Simulation summary

68.4SiO2–23La2O3–8.6Al2O3 glass (mol%) by r²SCAN+rVV10 (remark: a learned potential made the glass; this method failed its lab check; its conductivities tend to be low) => Allen-Feldman thermal conductivity at 300 K 0.661 W/(m K), thermal diffusivity at 300 K 0.329 mm²/s
As40Te50Se10 glass by r²SCAN+rVV10 (remark: a learned potential made the glass; this method failed its lab check; its conductivities tend to be low) => Allen-Feldman thermal conductivity at 300 K 0.133 W/(m K), thermal diffusivity at 300 K 0.107 mm²/s
Ge26Te39Se35 glass by r²SCAN+rVV10 (remark: a learned potential made the glass; this method failed its lab check; its conductivities tend to be low) => Allen-Feldman thermal conductivity at 300 K 0.129 W/(m K), thermal diffusivity at 300 K 0.107 mm²/s
amorphous Hf75Si9Zr9Ta7 oxide by r²SCAN+rVV10 (remark: a learned potential made the glass; this method failed its lab check; its conductivities tend to be low) => Allen-Feldman thermal conductivity at 300 K 0.809 W/(m K), thermal diffusivity at 300 K 0.324 mm²/s
47.4Al2O3–28.1Y2O3–24.6SrO glass (mol%) by r²SCAN+rVV10 (remark: a learned potential made the glass; this method failed its lab check; its conductivities tend to be low) => Allen-Feldman thermal conductivity at 300 K 0.857 W/(m K), thermal diffusivity at 300 K 0.386 mm²/s
79.8SnO2–13.8WO3–6.4In2O3 glass (mol%) by r²SCAN+rVV10 (remark: a learned potential made the glass; this method failed its lab check; its conductivities tend to be low) => Allen-Feldman thermal conductivity at 300 K 0.741 W/(m K), thermal diffusivity at 300 K 0.310 mm²/s
Ge40Sb14Te46 glass by r²SCAN+rVV10 (remark: a learned potential made the glass; this method failed its lab check; its conductivities tend to be low) => Allen-Feldman thermal conductivity at 300 K 0.165 W/(m K), thermal diffusivity at 300 K 0.128 mm²/s
P5Se70Te25 glass by r²SCAN+rVV10 (remark: a learned potential made the glass; this method failed its lab check; its conductivities tend to be low) => Allen-Feldman thermal conductivity at 300 K 0.136 W/(m K), thermal diffusivity at 300 K 0.109 mm²/s
83ZnO–6.4Ga2O3–10.6WO3 glass (mol%) by r²SCAN+rVV10 (remark: a learned potential made the glass; this method failed its lab check; its conductivities tend to be low) => Allen-Feldman thermal conductivity at 300 K 0.721 W/(m K), thermal diffusivity at 300 K 0.272 mm²/s
66In2O3-34Ga2O3 glass (mol%) by r²SCAN+rVV10 (remark: a learned potential made the glass; this method failed its lab check; its conductivities tend to be low) => Allen-Feldman thermal conductivity at 300 K 0.790 W/(m K), thermal diffusivity at 300 K 0.314 mm²/s
30.4Ta2O5–29.6Ga2O3–40TiO2 glass (mol%) by r²SCAN+rVV10 (remark: a learned potential made the glass; this method failed its lab check; its conductivities tend to be low) => Allen-Feldman thermal conductivity at 300 K 0.772 W/(m K), thermal diffusivity at 300 K 0.327 mm²/s
35.4In2O3–18.5Ga2O3–30.8ZnO–15.4SnO2 glass (mol%) by r²SCAN+rVV10 (remark: a learned potential made the glass; this method failed its lab check; its conductivities tend to be low) => Allen-Feldman thermal conductivity at 300 K 0.776 W/(m K), thermal diffusivity at 300 K 0.307 mm²/s